Computed values

Rb2LaReN4 [I-4] by HSE -> calculated least direct gap 2.92 eV, calculated band gap with spin-orbit coupling 2.85 eV, calculated least direct gap with spin-orbit coupling 2.87 eV
Li2CoGeS4 [Pc] by HSE -> calculated least direct gap 3.18 eV
Sr2InTcO6 [P21/c] by HSE -> calculated least direct gap 1.52 eV
AlSCl7 [Pc] by HSE -> calculated least direct gap 4.09 eV, calculated band gap with spin-orbit coupling 4.06 eV